Crystal & Symmetry & System & Method & Remark & Result \\
\hline
cubic diamond (carbon) & - & complex formed by an Al substitutional and a Ge substitutional, most stable configuration of each charge state & HSE & the pair may not be bound & transition level above the valence band top at a hydrostatic volume change of -1.5% (0/-1) 3.199 eV; transition level above the valence band top at a hydrostatic volume change of +1.5% (0/-1) 3.059 eV; transition level above the valence band top at -2% biaxial strain in the (001) plane in the most favourable orientation (0/-1) 3.165 eV; transition level above the valence band top at +2% biaxial strain in the (001) plane in the most favourable orientation (0/-1) 2.732 eV; transition level above the valence band top at -1% strain under uniaxial stress along [110] in the most favourable orientation (0/-1) 3.196 eV; transition level above the valence band top at +1% strain under uniaxial stress along [110] in the most favourable orientation (0/-1) 3.098 eV \\
m-hafnium(IV) oxide & - & complex formed by a substitutional Al impurity at the Hf site and a substitutional Ta impurity at the Hf site, most stable configuration of each charge state & HSE & the pair may not be bound; the supercell may bias an open shell's anisotropy; its two charges lie on unlike sites or axes; not checked against measurements & transition level above the valence band top at a hydrostatic volume change of -1.5% (-1/-2) 5.448 eV; transition level above the valence band top at a hydrostatic volume change of +1.5% (-1/-2) 5.317 eV; transition level above the valence band top at -2% biaxial strain in the (001) plane (-1/-2) 5.563 eV; transition level above the valence band top at +2% biaxial strain in the (001) plane (-1/-2) 5.200 eV; transition level above the valence band top at -1% strain under uniaxial stress along [100] (-1/-2) 5.448 eV; transition level above the valence band top at +1% strain under uniaxial stress along [100] (-1/-2) 5.301 eV \\
zinc telluride & - & substitutional Ge impurity at the Zn site, most stable configuration of each charge state & HSE & not checked against measurements & transition level above the valence band top at a hydrostatic volume change of -1.5% (+2/+1) 0.528 eV; transition level above the valence band top at a hydrostatic volume change of +1.5% (+2/+1) 0.537 eV; transition level above the valence band top at -2% biaxial strain in the (001) plane (+2/+1) 0.466 eV; transition level above the valence band top at +2% biaxial strain in the (001) plane (+2/+1) 0.439 eV; transition level above the valence band top at -1% strain under uniaxial stress along [110] (+2/+1) 0.481 eV; transition level above the valence band top at +1% strain under uniaxial stress along [110] (+2/+1) 0.507 eV \\
θ-aluminum(III) oxide & C2/m & complex formed by a substitutional F impurity at the O site and a substitutional Ga impurity at the Al site, most stable configuration of each charge state & HSE & the pair may not be bound; not checked against measurements & transition level above the valence band top at a hydrostatic volume change of -1.5% (+1/-1) 5.236 eV; transition level above the valence band top at a hydrostatic volume change of +1.5% (+1/-1) 5.170 eV; transition level above the valence band top at -2% biaxial strain in the (001) plane (+1/-1) 5.275 eV; transition level above the valence band top at +2% biaxial strain in the (001) plane (+1/-1) 5.136 eV; transition level above the valence band top at -1% strain under uniaxial stress along [100] (+1/-1) 5.218 eV; transition level above the valence band top at +1% strain under uniaxial stress along [100] (+1/-1) 5.193 eV \\
cubic Y2O3 & Ia-3 & Hf on Y's site next to Si on Y's site, in its lowest form at each charge & HSE & the pair may not be bound; its two charges lie on unlike sites or axes; not checked against measurements & transition level above the valence band top at a hydrostatic volume change of -1.5% (+2/0) 4.424 eV; transition level above the valence band top at a hydrostatic volume change of +1.5% (+2/0) 4.298 eV; transition level above the valence band top at -2% biaxial strain in the (001) plane in the most favourable orientation (+2/0) 4.404 eV; transition level above the valence band top at +2% biaxial strain in the (001) plane in the most favourable orientation (+2/0) 4.212 eV; transition level above the valence band top at -1% strain under uniaxial stress along [110] in the most favourable orientation (+2/0) 4.339 eV; transition level above the valence band top at +1% strain under uniaxial stress along [110] in the most favourable orientation (+2/0) 4.319 eV \\
gallium mononitride & - & complex formed by a substitutional Ca impurity at the Ga site and a substitutional Fe impurity at the Ga site, most stable configuration of each charge state & HSE & not checked against measurements & transition level above the valence band top at a hydrostatic volume change of -1.5% (0/-1) 0.808 eV; transition level above the valence band top at a hydrostatic volume change of +1.5% (0/-1) 0.750 eV; transition level above the valence band top at -2% biaxial strain in the (001) plane (0/-1) 0.787 eV; transition level above the valence band top at +2% biaxial strain in the (001) plane (0/-1) 0.674 eV; transition level above the valence band top at -1% strain under uniaxial stress along [100] in the most favourable orientation (0/-1) 0.739 eV; transition level above the valence band top at +1% strain under uniaxial stress along [100] in the most favourable orientation (0/-1) 0.747 eV \\
magnesium monoxide & - & complex formed by a substitutional B impurity at the Mg site and a substitutional Sc impurity at the Mg site, most stable configuration of each charge state & HSE & the supercell may bias an open shell's anisotropy; not checked against measurements & transition level above the valence band top at a hydrostatic volume change of -1.5% (+2/+1) 5.311 eV; transition level above the valence band top at a hydrostatic volume change of +1.5% (+2/+1) 5.380 eV; transition level above the valence band top at -2% biaxial strain in the (001) plane in the most favourable orientation (+2/+1) 5.235 eV; transition level above the valence band top at +2% biaxial strain in the (001) plane in the most favourable orientation (+2/+1) 5.381 eV; transition level above the valence band top at -1% strain under uniaxial stress along [110] in the most favourable orientation (+2/+1) 5.290 eV; transition level above the valence band top at +1% strain under uniaxial stress along [110] in the most favourable orientation (+2/+1) 5.304 eV \\
β-Ga2O3 & C2/m & Zn on Ga's site next to interstitial Li, in its lowest form at each charge & HSE & the supercell may bias an open shell's anisotropy; its two charges lie on unlike sites or axes; not checked against measurements & transition level above the valence band top at a hydrostatic volume change of -1.5% (+1/0) 0.521 eV; transition level above the valence band top at a hydrostatic volume change of +1.5% (+1/0) 0.531 eV; transition level above the valence band top at +2% biaxial strain in the (001) plane (+1/0) 0.533 eV; transition level above the valence band top at -1% strain under uniaxial stress along [100] (+1/0) 0.497 eV; transition level above the valence band top at +1% strain under uniaxial stress along [100] (+1/0) 0.551 eV \\
4H-carborundum & - & complex formed by a substitutional Mg impurity at the Si site and H at an interstitial site, most stable configuration of each charge state & HSE & not checked against measurements & transition level above the valence band top at a hydrostatic volume change of -1.5% (+1/0) 0.292 eV; transition level above the valence band top at a hydrostatic volume change of +1.5% (+1/0) 0.259 eV; transition level above the valence band top at -2% biaxial strain in the (001) plane (+1/0) 0.200 eV; transition level above the valence band top at +2% biaxial strain in the (001) plane (+1/0) 0.186 eV; transition level above the valence band top at -1% strain under uniaxial stress along [100] in the most favourable orientation (+1/0) 0.190 eV; transition level above the valence band top at +1% strain under uniaxial stress along [100] in the most favourable orientation (+1/0) 0.214 eV \\
hafnon (hafnium(IV) silicate) & - & complex formed by a substitutional B impurity at the Si site and a substitutional La impurity at the Hf site, most stable configuration of each charge state & HSE & the pair may not be bound; the supercell may bias an open shell's anisotropy; not checked against measurements & transition level above the valence band top at a hydrostatic volume change of -1.5% (-1/-2) 1.860 eV; transition level above the valence band top at a hydrostatic volume change of +1.5% (-1/-2) 1.814 eV; transition level above the valence band top at -2% biaxial strain in the (001) plane (-1/-2) 1.986 eV; transition level above the valence band top at +2% biaxial strain in the (001) plane (-1/-2) 1.692 eV; transition level above the valence band top at -1% strain under uniaxial stress along [100] in the most favourable orientation (-1/-2) 1.873 eV; transition level above the valence band top at +1% strain under uniaxial stress along [100] in the most favourable orientation (-1/-2) 1.803 eV \\
Si2N2O & Cmc21 & N on O's site next to N on O's site, in its lowest form at each charge & HSE & the supercell may bias an open shell's anisotropy; not checked against measurements & transition level above the valence band top at a hydrostatic volume change of -1.5% (+1/0) 1.795 eV; transition level above the valence band top at a hydrostatic volume change of +1.5% (+1/0) 1.769 eV; transition level above the valence band top at -2% biaxial strain in the (001) plane (+1/0) 1.892 eV; transition level above the valence band top at +2% biaxial strain in the (001) plane (+1/0) 1.785 eV; transition level above the valence band top at -1% strain under uniaxial stress along [100] (+1/0) 1.812 eV; transition level above the valence band top at +1% strain under uniaxial stress along [100] (+1/0) 1.740 eV \\
baddeleyite (zirconium(IV) oxide) & - & complex formed by a substitutional Ca impurity at the Zr site and a substitutional Cl impurity at the O site, most stable configuration of each charge state & HSE & the supercell may bias an open shell's anisotropy; unreliable, as a carrier is only weakly bound; not checked against measurements & transition level above the valence band top at a hydrostatic volume change of -1.5% (-1/-2) 5.143 eV; transition level above the valence band top at a hydrostatic volume change of +1.5% (-1/-2) 5.059 eV; transition level above the valence band top at -2% biaxial strain in the (001) plane (-1/-2) 5.206 eV; transition level above the valence band top at +2% biaxial strain in the (001) plane (-1/-2) 5.026 eV; transition level above the valence band top at -1% strain under uniaxial stress along [100] (-1/-2) 5.137 eV; transition level above the valence band top at +1% strain under uniaxial stress along [100] (-1/-2) 5.048 eV \\
zinc monoxide & - & substitutional Pd impurity at the Zn site, most stable configuration of each charge state & HSE & not checked against measurements & transition level above the valence band top at a hydrostatic volume change of -1.5% (+1/0) 1.155 eV; transition level above the valence band top at a hydrostatic volume change of +1.5% (+1/0) 1.196 eV; transition level above the valence band top at -2% biaxial strain in the (001) plane (+1/0) 1.185 eV; transition level above the valence band top at +2% biaxial strain in the (001) plane (+1/0) 1.174 eV; transition level above the valence band top at -1% strain under uniaxial stress along [100] in the most favourable orientation (+1/0) 1.142 eV; transition level above the valence band top at +1% strain under uniaxial stress along [100] in the most favourable orientation (+1/0) 1.128 eV \\
indium monophosphide & - & complex formed by antisite P on the In sublattice and a substitutional Sn impurity at the In site, most stable configuration of each charge state & HSE & the pair may not be bound & transition level above the valence band top at a hydrostatic volume change of -1.5% (+3/+2) 0.536 eV; transition level above the valence band top at a hydrostatic volume change of +1.5% (+3/+2) 0.523 eV; transition level above the valence band top at -2% biaxial strain in the (001) plane in the most favourable orientation (+3/+2) 0.453 eV; transition level above the valence band top at +2% biaxial strain in the (001) plane in the most favourable orientation (+3/+2) 0.368 eV; transition level above the valence band top at -1% strain under uniaxial stress along [110] in the most favourable orientation (+3/+2) 0.454 eV; transition level above the valence band top at +1% strain under uniaxial stress along [110] in the most favourable orientation (+3/+2) 0.450 eV \\
wurtzite AlN & P63mc & Be on Al's site next to a vacancy of Al, in its lowest form at each charge & HSE & the spin is unsure; its two charges lie on unlike sites or axes; not checked against measurements & transition level above the valence band top at a hydrostatic volume change of -1.5% (0/-1) 1.464 eV; transition level above the valence band top at a hydrostatic volume change of +1.5% (0/-1) 1.544 eV; transition level above the valence band top at -2% biaxial strain in the (001) plane (0/-1) 1.699 eV; transition level above the valence band top at +2% biaxial strain in the (001) plane (0/-1) 1.304 eV; transition level above the valence band top at -1% strain under uniaxial stress along [100] in the most favourable orientation (0/-1) 1.534 eV; transition level above the valence band top at +1% strain under uniaxial stress along [100] in the most favourable orientation (0/-1) 1.450 eV \\
germanium & - & complex formed by a single vacancy and F at an interstitial site, most stable configuration of each charge state & HSE & the spin is unsure & transition level above the valence band top at a hydrostatic volume change of -1.5% (0/-1) 0.313 eV; transition level above the valence band top at a hydrostatic volume change of +1.5% (0/-1) 0.287 eV; transition level above the valence band top at -1% strain under uniaxial stress along [110] in the most favourable orientation (0/-1) 0.316 eV; transition level above the valence band top at +1% strain under uniaxial stress along [110] in the most favourable orientation (0/-1) 0.254 eV \\